| Crystal | Space group | System | Functional | Remark | Result | experiment |
|---|---|---|---|---|---|---|
| tetragonal strontium hafnium tin oxide Sr2HfSnO6 | I4/m | - | r2SCAN | doubtful | hole mass (harmonic mean over directions) 1.939 m_e | - |
| monoclinic Zn2SO4 | P2/c | - | PBE | - | hole mass (harmonic mean over directions) 0.675 m_e | - |
| beta-quartz silica | - | +2% biaxial strain in the (10-10) plane | PBEsol | doubtful | hole mass (harmonic mean over directions) 2.737 m_e | - |
| titanium dioxide-II | Pbcn | -1% uniaxial strain along [010] | GFN1-xTB (tight binding) | - | hole mass (harmonic mean over directions) 1.028 m_e; energy relative to the unstrained cell 0.537 meV/atom; uniaxial stress, positive in tension -1.835 GPa | unstrained TiO2 (anatase, I41/amd): hole mass 0.8 m_e |
| Al5PAs3Sb | Cm | - | revPBE | doubtful | hole mass (harmonic mean over directions) 0.362 m_e | - |
| orthorhombic magnesium zinc selenide Mg5ZnSe6 | Cmmm | - | PBE | - | hole mass (harmonic mean over directions) 0.502 m_e; shear modulus (Hill average) 40.84 GPa; Young's modulus (Hill average) 100.6 GPa; Poisson's ratio (Hill average) 0.231; longitudinal speed of sound in a polycrystal 5.133 km/s | - |
| trigonal cadmium zinc telluride CdZnTe2 | P3m1 | -0.75% biaxial strain in the (0001) plane | PBEsol+D3 | - | hole mass (harmonic mean over directions) 0.226 m_e; energy relative to the unstrained cell 0.808 meV/atom; mean in-plane stress, positive in tension -0.613 GPa | - |
| tetragonal Pb2ZrTiO6 (PZT 50/50) | I4mm | +2% biaxial strain in the (001) plane | PBEsol | - | hole mass (harmonic mean over directions) 0.531 m_e; energy relative to the unstrained cell 7.422 meV/atom; mean in-plane stress, positive in tension 4.679 GPa | - |
| monoclinic yttrium scandium indium nitride YSc3In2N6 | Cm | -0.75% uniaxial strain along [100] | WC | - | hole mass (harmonic mean over directions) 0.493 m_e | - |
| Pb2CO3Br2 | P4/mbm | at 5 GPa | WC | - | hole mass (harmonic mean over directions) 0.713 m_e | - |
| elpasolite Cs2LiYCl6 | Fm-3m | - | LDA | doubtful | hole mass (harmonic mean over directions) 1.463 m_e | - |
| monoclinic GeSiAs2O | Cc | - | r2SCAN | - | hole mass (harmonic mean over directions) 0.525 m_e | - |
| trigonal Ga4Al4P7As | P3m1 | +0.5% uniaxial strain along [0001] | PBE+D3 | - | hole mass (harmonic mean over directions) 0.283 m_e | - |
| InS (indium monosulfide) | - | two-dimensional crystal, +2.4% uniaxial strain along a shortest lattice vector | AM05 | doubtful | hole mass (harmonic mean over directions) 3.246 m_e | - |
| tetragonal strontium aluminum titanium oxide SrAl2TiO6 | P4/mmm | - | PBEsol | - | hole mass (harmonic mean over directions) 0.618 m_e; shear modulus (Hill average) 128.4 GPa; Young's modulus (Hill average) 316.8 GPa; elastic constant C11 364.4 GPa; elastic constant C12 142.2 GPa | - |
| Ga5AlP4As2 | P3m1 | -0.8% uniaxial strain along [11-20] | WC | - | hole mass (harmonic mean over directions) 0.166 m_e | - |
| trigonal aluminum gallium phosphide AlGaP2 | P3m1 | -1% biaxial strain in the (0001) plane | PBE | - | hole mass (harmonic mean over directions) 0.316 m_e; energy relative to the unstrained cell 2.858 meV/atom; mean in-plane stress, positive in tension -1.930 GPa | - |
| tetragonal GeZrO3 | I4/m | at 0.5 GPa | PBE | - | hole mass (harmonic mean over directions) 1.604 m_e | - |
| monoclinic sodium lithium cadmium bromide Na3Li3CdBr8 | C2/m | +1.5% biaxial strain in the (100) plane, other dimensions held | PBEsol | doubtful | hole mass (harmonic mean over directions) 1.469 m_e | - |
| Pb2SnTiO6 | P21/c | +1.5% biaxial strain in the (001) plane | LDA | doubtful | hole mass (harmonic mean over directions) 0.913 m_e | - |
| orthorhombic ScAlO3 (scandium aluminate) | Imma | - | mBJ | - | hole mass (harmonic mean over directions) 1.642 m_e | - |
| rhombohedral NaLiTaNbO6 | R3 | -0.5% uniaxial strain along [1-100] | RPBE | - | hole mass (harmonic mean over directions) 2.901 m_e | - |
| wurtzite AlN | P63mc | at 12 GPa | PBE | - | hole mass (harmonic mean over directions) 0.680 m_e | - |
| cubic Ge3N4 (germanium nitride) | I-43d | +1.5% biaxial strain in the (111) plane, other dimensions held | PBEsol | - | hole mass (harmonic mean over directions) 1.454 m_e; energy relative to the unstrained cell 7.121 meV/atom; mean in-plane stress, positive in tension 6.859 GPa | - |